Computed values

Task: estimate the DFT-r2SCAN result for the Mo Σ3(112) grain boundary with S substituted at the loose site.
Answer: E_seg per defect -1.24 eV, grain boundary energy (GBE) -0.95 J m-2, excess free volume 0.987 Å and specific resistance AR 1.128 fΩ m²

Task: estimate the r²SCAN (our DFT code, on a learned potential's structure) result for a (11-24) grain boundary in Ru.
Answer: specific resistance AR 0.685 fΩ m²

Task: estimate the r²SCAN (CP2K, on a learned potential's structure, mesh ang: 28, transmission mesh ang: 130) result for the W Σ13(510) GB with interstitial Cl at site 1.
Answer: specific resistance AR 1.889 fΩ m²

Q: What does DFT-HSE06 give for the C diffusion hop along the Ge–O–Si⁴⁺ path with Ge on one Si⁴⁺ site in a-SiO2 (model A, across 31, ∠Si–O–Si = 142°)?
A: The defect formation energy relative to the atom in c-Si is 3.76 eV and the net energy change on hopping is 0.700 eV.

Task: estimate the r²SCAN (CP2K, on a learned potential's structure, mesh ang: 28, transmission mesh ang: 130) result for a Σ5(310) grain boundary in Cu (structure 2).
Answer: specific resistance AR 0.202 fΩ m²

Q: What does HSE06 + spin-orbit coupling give for B substituting for Si in atomic layer 1 of the interface between amorphous Ni0.50Si0.50 and Si (site 3, coordinated by 2 Ni and 3 Si, sample 4)?
A: The segregation energy relative to the bulk is 0.22 eV and the electron injection barrier shift is 0.194 eV.

Task: estimate the r²SCAN (our DFT code, on a learned potential's structure, transmission mesh ang: 130) result for the Ru (10-12) grain boundary with C at interstitial site 1.
Answer: specific resistance AR 0.665 fΩ m²

Task: estimate the CCSD(T) at the basis limit result for the reaction of two HF with F(HO)2Si-OSiF3.
Answer: ΔE_rxn -0.156 eV

Q: What does PET-MAD (a learned potential) give for B migration along Si²⁺–O–Si³⁺ at the Si(001)/SiO2 interface under +3.8% strain (model B, across site 19, Si–O–Si angle 148°)?
A: The net energy change on hopping is 0.870 eV.

Task: estimate the r²SCAN (our DFT code, on VASP's structure, spin orbit: False) result for a-Ti0.33Si0.67/Si (contact sample 2, dopant: In_Si, plane 2, site 1, NN: 4 Si).
Answer: segregation energy relative to the bulk -0.5 eV and electron injection barrier shift 0.088 eV

Q: What does kinetic Monte Carlo on BEEF-vdW (VASP) give for O/V(110) after exposure to 200 L of O2 at 400 K?
A: The oxygen coverage is 1 ML.

Task: estimate the r²SCAN (our DFT code, on a learned potential's structure) result for a Σ7(123) grain boundary in Cu with substitutional O at its most open site and a vacancy at its most crowded site.
Answer: specific resistance AR 0.738 fΩ m²

Task: estimate the HSE06 + spin-orbit coupling result for P-doped a-Ti0.62(Si,Ge)0.38/Si0.5Ge0.5 contact sample 1 (dopant on Si site 1, plane 2, coordination: 2 Ge + 2 Si).
Answer: segregation energy relative to the bulk -0.7 eV and electron injection barrier shift -0.281 eV

Q: What does r²SCAN (our DFT code, free layers: 2, k points: 12, layers: 4) give for oxygen on a monolayer of Re on W(110) at +1% strain?
A: The ΔE_ads(O, 1/2 → 1 ML) is -3.00 eV.

Q: What does HSE06 (VASP, on a learned potential's structure) give for the Si(IV)–O–Al diffusion step of S in Al-doped amorphous SiO2 (dopant on the Si(IV) site, model A, linkage no. 3, 123° Si–O–Si angle) at a strain of -2.1% and an overall charge of -1?
A: The net energy change on hopping is 0.210 eV.

Q: What does HSE06 (CP2K, on relaxed structures, arrangements: 3, test path: True) give for F hopping along Si⁰-Si²⁺-O at a Si(001)/SiO2 interface, model A (entry 22: Si-Si 2.38 Å, Si-O-Si 139°) with charge -1?
A: The migration barrier Em is 0.3 eV.

Q: What does CCSD(T) (Psi4, basis: jun-cc-pV(T+d)Z, threshold: 0.0005) give for the reaction of HF and CH3OH with F3Si-OSiF3?
A: The Ea is -0.166 eV.

Q: What does HSE06 (VASP, on a learned potential's structure, coarse mesh) give for a Σ27(552) CSL boundary in molybdenum with interstice 2 occupied by C and the tight-site host atom replaced by S?
A: The E_seg per defect is -2.66 eV.

Task: estimate the a tunnelling model on HSE06 + spin-orbit coupling result for a-Ti0.33Si0.67/Si (contact sample 3, dopant: P_Si, plane 3, site 1, NN: 4 Si).
Answer: log10 of the specific contact resistance in Ω cm² -9.45

Q: What does DFT-r2SCAN give for a (11-23) grain boundary in Ru with S in hole 2?
A: The E_seg per defect is -2.34 eV, the grain boundary energy (GBE) is 0.51 J m-2, the excess free volume is 0.610 Å and the specific resistance AR is 0.711 fΩ m².

Task: estimate the the mean of r²SCAN and BEEF-vdW result for O on Pt–Ir–Pt(111) under -2.3% strain.
Answer: ΔE_ads(O, θ = 1/4 ML) -0.80 eV, ν⊥(O) at 1/4 ML 463 cm⁻¹ and swap energy of the two topmost layers of the oxygen-covered surface -0.25 eV atom⁻¹

Q: What does HSE06 + spin-orbit coupling give for Ga for Si in plane 2 (site 2, with 2 Ge and 2 Si as neighbours) at a contact of amorphous Ti0.50(Si,Ge)0.50 on Si0.5Ge0.5, sample 3?
A: The segregation energy relative to the bulk is -0.68 eV and the electron injection barrier shift is 0.169 eV.

Task: estimate the r²SCAN (our DFT code, on a learned potential's structure, mesh ang: 32, relaxed ang: 6.5) result for a Σ13(320) CSL boundary in Mo whose spacious atomic site and crowded atomic site are both vacant.
Answer: E_seg per defect -1.82 eV and grain boundary energy (GBE) 3.113 J m-2

Task: estimate the DFT-HSE06 result for Si hopping along Si⁰-Si³⁺-O at a Si(001)/SiO2 interface, model A (entry 1: Si-Si 2.39 Å, Si-O-Si 118°).
Answer: defect formation energy relative to the atom in c-Si 3.57 eV and net energy change on hopping 0.830 eV